{"compound": "CuLiPa2S5", "space_group": "Cmc2_1, orthorhombic", "method": "r2SCAN", "electron effective mass along the c axis [m_e]": 0.92, "effective electron mass in the a direction [m_e]": 0.95, "effective mass of electrons along the crystallographic b axis [m_e]": 2.2}
{"compound": "Cl6PoRb2", "space_group": "Fm-3m, cubic", "method": "r2SCAN+rVV10 shifted to the HSE06 gap", "zero-frequency electronic refractive index": 1.93, "high-frequency dielectric constant ε_∞": 3.72, "index of refraction n for 589 nm light": 2.00, "V-number": 18, "direct optical absorption onset E_onset at 1 μm⁻¹ [eV]": 4.21, "calculated absorption onset energy minus bandgap [eV]": 0.27}